Calculated properties

Within r2SCAN-D4//ωB97X-D3(BJ), the gas-phase reaction TiF4 + HBr → TiBrF3 + HF (remark: the same calculation in ωB97M-V missed its lab check on activation energies) is found to have an enthalpy of activation at 298 K (singlet pathway, from separated reactants) of 35.4 kJ/mol.
Within r2SCAN on HSE06 geometries, the Ge-Ga pair (Ge_Si–Ga_Si) in α-quartz silica (charge 0, spin 1/2, about C1 symmetry, nucleus: O with 1 Si at 1.60 Å and 1 Ga at 1.78 Å, 2.75 Å from the atom with the most spin) (remark: HSE06, which gave the structure, may spread the hole too far) is found to have a ¹⁷O nuclear quadrupole coupling e²Qq/h of -3.95 MHz and a Voronoi spin population of the atom of 0.107 electrons.
An O atom (bonded to 2 Ga and 1 Zn; 2.97 Å from the defect) at interstitial H (charge -1; as H on metal; nearest metals Zn at 1.8 Å, In at 1.9 Å, Ga at 2.6 Å, Ga at 3.0 Å and In at 3.0 Å) in a-In–Ga–Zn–O with cation ratio In:Ga:Zn = 3:2:1 was studied in HSE06 on r2SCAN geometries (remark: such values missed their lab check; a learned potential made the glass; usually not the lowest form at this charge), where its oxygen-17 quadrupolar coupling C_Q equals 5.78 MHz.
a single Sb adatom on bare GaN(10-10) was studied in HSE06+D3(BJ)//r2SCAN+rVV10 (remark: not checked against measurements), where its adsorption energy referenced to the isolated gas-phase atom (negative if bound) equals -2.511 eV.
a near-interface Hf-O bond in amorphous HfO2 on 1L WSe2 (2.4 Å into the amorphous HfO2 from interface 1, total charge 0, reaction: Hf-O + HF → Hf-F + H-O) was studied in HSE06+D3(BJ) + transition-state theory with a kT/h prefactor (remark: one path at one site in one model; not checked against measurements), where its log10 of the ZPE-corrected forward rate constant in s⁻¹ at 125 °C equals 0.2, its log10 of the ZPE-corrected forward rate constant in s⁻¹ at 400 °C equals 5.6, its common logarithm of the zero-point-corrected back-reaction rate in s⁻¹ at 125 °C equals -2.1 and its common logarithm of the zero-point-corrected back-reaction rate in s⁻¹ at 400 °C equals 4.2.
a freestanding (001)-oriented monoclinic Hf0.5Zr0.5O2 (P21/c) thin film with a thickness of 6 cation layers (Hf and Zr in alternate planes, 2×1 cell, bare, doped with 2 N for O and 1 O vacancy per 53 Å² cell, dopants in the outermost cation layer at the face with the lower vacuum level before doping) was studied in r2SCAN+rVV10 (remark: not checked against measurements), where its N solution energy E_sol (NH3 as source, H2O as by-product) equals 2.635 eV per N and its doping-induced change in the vacuum-level step (face with the higher undoped vacuum level minus face with the lower) equals 0.58 eV.
A Ga atom (bonded to 4 O; 3.69 Å from the defect) at an O vacancy holding two H (charge 0; as two H on metals; the missing O was bonded to 2 In and 2 Zn; nearest metals In at 2.2 Å, In at 2.2 Å, Zn at 2.4 Å, Zn at 3.1 Å and Zn at 3.1 Å) in amorphous In-Ga-Zn oxide (In:Ga:Zn = 2:1:3) was studied in r2SCAN (remark: not checked against measurements; a learned potential made the glass; with the core hole its sign may differ), where its initial-state ΔBE(Ga 1s) vs. the Ga mean in the defect-free film equals -0.15 eV and its initial-state Ga 1s core-level shift (CLS) from the same atom's binding energy in the pristine structure equals -0.04 eV.
Cl diffusion along the Σ5 twist grain boundary on the (001) plane of fcc Ir was studied in RPBE (remark: the same calculation in r2SCAN missed its lab check), where its Em of the Cl–vacancy complex on Ir sites, ∥ [310] equals 2.25 eV and its Em of the Cl–vacancy complex on Ir sites, ∥ [-130] equals 2.25 eV.
A Zn atom (bonded to 5 O; 3.78 Å from the defect) at two interstitial H from a split H2 (charge 0; as one H on metal and a hydroxyl; the metals nearest to either H are Zn at 1.7 Å, Zn at 2.0 Å, In at 2.5 Å, In at 2.6 Å and In at 2.6 Å) in a-In–Ga–Zn–O with cation ratio In:Ga:Zn = 5:1:3 was studied in r2SCAN (remark: such values missed their lab check; a learned potential made the glass), where its nuclear quadrupole coupling constant C_Q of ⁶⁷Zn equals 10.2 MHz and its asymmetry parameter of the nuclear quadrupole interaction equals 0.53.
Rh(cyclo[CH2CHCHCHCHCH])(MeCp) adsorbed on Rh(100) was studied in rev-vdW-DF2 (remark: this method missed its lab check; a bond is so stretched that an adsorbate may be little more than its pieces), where its formation energy, ΔE_form, using solid Rh, CH4 gas and H2 gas as references equals 8.81 eV.
F on O's site next to Ti on Ga's site in β-Ga2O3 in C2/m (charge +1, spin 1/2, on the O site with 3 Ga at a mean 1.91 Å and the Ga site with 6 O at a mean 2.00 Å, about C1 symmetry, nucleus: F with 1 Ga at 1.93 Å and 1 Ti at 2.14 Å, part of the defect, 2.14 Å from the atom with the most spin) was studied in HSE06 (remark: in a test radical the isotropic part was over 25% off the all-electron value), where its smallest-magnitude principal value of the ¹⁹F hyperfine tensor equals -15.8 MHz, its middle-magnitude ¹⁹F HFC tensor principal component equals -19.0 MHz, its largest-magnitude ¹⁹F HFC tensor principal component equals 20.1 MHz and its core-electron contribution A1c to the ¹⁹F Fermi contact term equals -2.77 MHz.
An O atom (bonded to 4 In; 3.78 Å from the defect) at an O vacancy (charge 0; the missing O was bonded to 4 In; nearest metals In at 1.9 Å, In at 2.1 Å, In at 2.3 Å, In at 2.8 Å and In at 3.9 Å) in glassy In2O3 was studied in HSE06 on r2SCAN geometries (remark: such values missed their lab check; a learned potential made the glass; the structure isn't a minimum in HSE06; it may ionize in a larger cell), where its oxygen-17 quadrupolar coupling C_Q equals -2.12 MHz.
The reaction C2H5* + H* → C2H6(g) (recombinative desorption) at the two atoms of one dimer (Ga-C2H5 and As-H) on otherwise clean GaAs(001) c(4x4)α (for the centre dimer of a block in a cell of 1.28 nm²) was studied in transition-state theory on r2SCAN+rVV10 (remark: this method missed its lab check on barriers; the surface rearranged as it relaxed), where its decadic logarithm of the kinetic constant for passing over the barrier, k in s⁻¹, at 400 °C equals 2.6, its decadic logarithm of the kinetic constant for passing over the barrier, k in s⁻¹, at 550 °C equals 4.5 and its decadic logarithm of the kinetic constant for passing over the barrier, k in s⁻¹, at 700 °C equals 5.8.
Within ωB97X-D3(BJ), the transition state of the gas-phase protolysis Pt(MeCp)(CH3)2Cl + HCl → Pt(MeCp)(CH3)Cl2 + CH4 (singlet channel, step 2 out of 2) is found to have a magnitude of the imaginary wavenumber of 126 cm-1, a Pt···H separation in the additional bonding contact between the reactants of 2.07 Å, a MBO of the extra Pt–H bond between the two reactants of 0.17 and a total Hirshfeld charge of the reactant 1 fragment of 0.58 e.
a free-standing (100) slab of cubic (Fm-3m) ZrO2 with 6 cation layers (2 H2O(ads) per side per cell, cell area 26 Å²) was studied in HSE06 on r2SCAN+rVV10 geometries (remark: not checked against measurements; the film left that phase as it relaxed, and what it became depends on the search; sensitive to the arrangement of H), where its vacuum-level difference ΔE_vac between the two sides (absolute value) equals 0.04 eV.
Within RPBE ΔSCF on r2SCAN+rVV10 geometries, an N atom (in C6H18N3Si; bonded to 2 C and Si) of reacted SiH(NMe2)3 (split into C6H18N3Si (on Ta) and H (on Ta)) on uncovered (110) face of tantalum (coverage 0.81 × 10¹⁴ cm⁻²) (remark: its lab check passed, but had no case like this; other products may be lower) is found to have a BE(N 1s) relative to the Fermi edge with single-line experimental calibration of 398.53 eV.